{"formula": "FeMnSi4", "sg": "P4/mmm", "xc": "WC", "near-Fermi-level density of states (DOS, window half-width ≈ 0.4 eV) [states/eV per atom]": 0.541, "spin polarization P close to the Fermi level [%]": -6.95, "largest single-site spin moment (m_max) [μB]": 0.238}
{"formula": "CuGe", "sg": "P63/mmc", "case": "(11-20) surface, 11.3 Å film", "xc": "DFT-LDA", "remark": "doubtful: it includes the strain energy of another functional's geometry", "γ_surf [J m⁻²]": 1.43}
{"formula": "La4Au6CuAgAl8", "sg": "I-42m", "xc": "r²SCAN", "average volume per atom [Å³ per atom]": 20.6}
{"formula": "Sb3Se4", "sg": "R-3m", "case": "S_Se (3-fold site), 1 in 16", "xc": "HSE03", "near-Fermi-level density of states (DOS, window half-width ≈ 0.4 eV) [states/eV per atom]": 0.363}
{"formula": "Ti2Hf2N", "sg": "Cmmm", "xc": "r2SCAN+rVV10+SOC", "remark": "doubtful: the cell and its end members may not have kept one structure", "E_mix (ref. Ti4N and Hf4N, both Cmmm) [meV/atom]": 12.88}
{"formula": "NiPd3", "sg": "I4/mmm", "xc": "GGA-PBEsol", "lowest optical phonon frequency at Γ (imaginary shown as negative) [cm^-1]": 137.6}
{"formula": "Y2SiSe(11-20) surface", "sg": "R-3m", "case": "12.1 Å film", "xc": "DFT-LDA", "remark": "doubtful: it includes the strain energy of another functional's geometry", "γ_surf [J m⁻²]": 1.48}
{"formula": "Au2RhSc", "sg": "P4/mmm", "case": "Nb_Sc, 1 in 8", "xc": "HSE", "near-Fermi-level density of states (DOS, window half-width ≈ 0.4 eV) [states/eV per atom]": 0.275}
{"formula": "CuIr2Hf3", "sg": "P2/m", "xc": "GGA-PBEsol", "remark": "doubtful: it relaxed to a cell whose proportions differ from the given one's by over 8%", "near-Fermi-level density of states (DOS, window half-width ≈ 0.4 eV) [states/eV per atom]": 0.607}
{"formula": "ZnC2O4", "sg": "P2_1/c", "xc": "MS1", "calculated largest gap near EF [eV]": 3.679, "calculated energy separation between the highest filled and lowest empty states [eV]": 3.679}
{"formula": "Ga2In2Ca(100) surface", "sg": "I4/mmm", "case": "6.8 Å film", "xc": "HSE", "remark": "doubtful: it includes the strain energy of another functional's geometry", "γ_surf [J m⁻²]": 0.57}
{"formula": "PtNb4", "sg": "C2/m", "xc": "r²SCAN", "unit-cell parameter a [Å]": 13.42, "cell length b [Å]": 4.652, "c [Å]": 2.776, "crystal density [g cm⁻³]": 10.94, "average nearest-neighbour interatomic distance [Å]": 2.745, "∠(a, c) of the conventional cell [°]": 96.86}